Computed values

According to r2SCAN+rVV10, the etch step (*O)HfF3 + HF(g) → *OH + HfF4(g) (HF breaking the last Hf-O back bond; once the site has reacted with 2 HF; Hf in place of the reacting Si atom; the site also has a dative bond to *OH) on (101)-oriented α-cristobalite SiO2 with 4.9 single surface silanol groups per square nanometer (simulation cell of 1.63 nm²) (remark: this method missed its lab check on barriers; the reference surface relaxed to a lower form) has an activation barrier relative to the adsorbed reactants of 0.49 eV, a ΔE_TS vs. isolated reactants of -0.26 eV, a reverse barrier from the adsorbed products of 0.50 eV and an overall energy barrier (largest increase from any state to a subsequent one, including desorption) of 1.72 eV.
At the r2SCAN+rVV10 level, the reaction SiHCl3(g) + H* → SiHCl2* + HCl(g) (exchange with a surface group; the two bonds swap partners) at a surface Si atom that is rebonded to a step on H-covered Si(001)-2×1 with rebonded SB steps (4.73 nm² cell) (remark: not checked against measurements) shows an activation barrier relative to the adsorbed state of 1.89 eV, an energy of the transition state above the separated reactants of 1.56 eV, a reverse barrier from the adsorbed products of 1.22 eV and an overall energy barrier including desorption (largest rise from any state to a later one) of 1.89 eV.
According to ωB97M-V//r2SCAN+rVV10, the reaction SiMe3(NMe2) → SiMe3* + NMe2* (SiMe3(NMe2) = (dimethylamino)trimethylsilane) on pristine amorphous Al2O3 (A = 1.11 nm² per cell) (remark: r2SCAN+rVV10 missed its lab check on barriers; one patch of a glass that a learned potential made) has an activation energy from the adsorbed state of 0.44 eV and a saddle-point energy relative to the isolated reactants of -1.55 eV.
At the RPBE//r2SCAN+rVV10 level, the reaction N-H* + WCl5 → N-WCl4* + HCl (first ligand exchange) on β-Si3N4(0001) terminated with 6.0 NH2 and 6.0 NH groups per nm² (A = 1.50 nm² per surface cell) (remark: r2SCAN+rVV10 missed its lab check on barriers; a lower path may exist) shows an activation barrier relative to an intermediate of 0.52 eV, an energy of the transition state above the separated reactants of 0.62 eV and a reverse barrier from an intermediate of 0.28 eV.
At the ωB97M-V//r2SCAN+rVV10 with a CCSD(T) cluster correction level, the reaction Al(CH3)3(g) + H* → Al(CH3)2* + CH4(g) (exchange with a surface group; the two bonds swap partners) at a surface Si atom at a step's edge on H-covered 4H-SiC(000-1) with bilayer steps (2.62 nm² cell) (remark: not checked against measurements) shows an activation barrier relative to the adsorbed state of 2.06 eV, an energy of the transition state above the separated reactants of 1.30 eV, a reverse barrier from the adsorbed products of 1.69 eV and an overall energy barrier including desorption (largest rise from any state to a later one) of 2.06 eV.
At the r2SCAN+rVV10 level, the ligand transfer O* + CCl4 → O-CCl3* + Cl*, which hands Cl to a top Sn atom (originally bonded to 5 O) on bare rutile-phase SnO2(110) slab (surface area of 1.29 nm² per cell) (remark: not checked against measurements; sensitive to the slab's thickness; the saddle covers only part of the step; the saddle may be that of another motion) shows an activation barrier relative to the adsorbed state of 0.51 eV, a ΔE_TS (relative to the separated reactants) of -0.44 eV and an effective barrier, defined as the largest rise from any state to a later state of 0.51 eV.
According to optB88-vdW//r2SCAN+rVV10, the reaction HfCp(NMe2)3 → Hf(NMe2)3* + C5H5* (HfCp(NMe2)3 = (cyclopentadienyl)tris(dimethylamido)hafnium) on clean Mo(110) surface (A = 1.12 nm² per cell) (remark: r2SCAN+rVV10 missed its lab check on barriers; a higher saddle may lie on the way; crowded by its periodic images; the saddle covers only part of the step) has an activation energy from the adsorbed state of 0.90 eV and a saddle-point energy relative to the isolated reactants of -1.99 eV.
At the r2SCAN+rVV10 level, the etch step *In + *OH + HF(g) + HF(g) → *In-F + HF(g) + H2O(g) (HF turning OH into H2O, with a second HF as the proton's relay, with its F going to In) on amorphous InGaZnO4 with 6.9 OH per nm² (1.16 nm² cell) (remark: not checked against measurements; a higher saddle may lie on the way; one patch of a glass that a learned potential made; the saddle covers only a later part of the step; the surface is metastable, as it has a lower form) shows an energy barrier from the start of the reaction path of 0.06 eV, a ΔE_TS (relative to the separated reactants) of -1.78 eV and an overall barrier including desorption (largest rise from any state to a later one) of 1.43 eV.